DFT results

PBEsol+DMFT run on La3Ni2N3P2(100) surface [I4/mmm, #139], 5.7 Å film finished: maximum long-time d-shell magnetic moment in the paramagnetic phase = 0.006 μ_B, maximum instantaneous local moment of a d shell = 0.720 μ_B, quasiparticle mass enhancement 1/Z = 1.009
PBEsol+DMFT run on Sc2MnS4 [C2/m, #12] finished: maximum long-time d-shell magnetic moment in the paramagnetic phase = 4.721 μ_B, maximum instantaneous local moment of a d shell = 4.751 μ_B
PBEsol+DMFT run on IrCuAl6 [P4/mmm, #123], substitutional Co on the Cu site, 1 in 4 finished: maximum long-time d-shell magnetic moment in the paramagnetic phase = 0.175 μ_B, maximum instantaneous local moment of a d shell = 1.383 μ_B
PBEsol+DMFT run on NaFeGe2O6 pyroxene (remark: not the ground state) finished: maximum long-time d-shell magnetic moment in the paramagnetic phase = 4.723 μ_B, maximum instantaneous local moment of a d shell = 4.748 μ_B
PBEsol+DMFT run on Sc7RuN8 [P4/mmm], far pair finished: maximum long-time d-shell magnetic moment in the paramagnetic phase = 0.480 μ_B, maximum instantaneous local moment of a d shell = 1.516 μ_B
PBEsol+DMFT run on orthorhombic CuGeO3 [Pmma], Au substituting for Ge, 1 in 6 (remark: not the ground state) finished: maximum long-time d-shell magnetic moment in the paramagnetic phase = 0.870 μ_B, maximum instantaneous local moment of a d shell = 0.947 μ_B
PBEsol+DMFT run on half-Heusler ErNiSb [F-43m, #216] finished: maximum long-time d-shell magnetic moment in the paramagnetic phase = 0.036 μ_B, maximum instantaneous local moment of a d shell = 0.951 μ_B
PBEsol+DMFT run on Ir2CoAl4 [R-3m, #166], neutral Ir-on-Al antisite (13-fold site), 28-atom cell finished: maximum long-time d-shell magnetic moment in the paramagnetic phase = 0.354 μ_B, maximum instantaneous local moment of a d shell = 1.415 μ_B
PBEsol+DMFT run on TiPt8 [I4/mmm, #139], substitutional Au on the Pt site (next to 11 Pt and 1 Ti), 4.17% Au finished: maximum long-time d-shell magnetic moment in the paramagnetic phase = 0.037 μ_B, maximum instantaneous local moment of a d shell = 1.541 μ_B
PBEsol+DMFT run on C54 TiSi2 [Fddd], Rh substituting for Ti, 25% Rh finished: maximum long-time d-shell magnetic moment in the paramagnetic phase = 0.000 μ_B, maximum instantaneous local moment of a d shell = 1.646 μ_B
PBEsol+DMFT run on TiTaO4(010) surface [P2/c, #13], 5.6 Å film finished: maximum long-time d-shell magnetic moment in the paramagnetic phase = 0.963 μ_B, maximum instantaneous local moment of a d shell = 1.341 μ_B
PBEsol+DMFT run on CrAl8 [I4/mmm, #139], neutral vacant Al site (next to 10 Al and 2 Cr), 27-atom cell finished: maximum long-time d-shell magnetic moment in the paramagnetic phase = 2.819 μ_B, maximum instantaneous local moment of a d shell = 3.237 μ_B